dangling bond of C3≡Si• type near the SiO2/4H-SiC(11-20) interface, 0.8 Å into the 4H-SiC from interface 1, total charge +1, reaction: Si-H + H in a bond of the channel → bare Si + H2; HISS (remark: one path at one site in one model; the bonds that change differ from those named; the H2 is bound to the site; may include a change elsewhere in the stack; the same calculation in HSE06 missed its lab check); EIS relative to neutral dangling bond + H2(g) + hole at 4H-SiC VBM: -2.40 eV; transition-state total energy relative to the neutral dangling bond plus H2 in the gas phase plus a hole at the 4H-SiC valence-band top: -1.14 eV; reaction energy to the final state, referenced to neutral DB + free H2 molecule + h⁺ at EV of 4H-SiC: -2.12 eV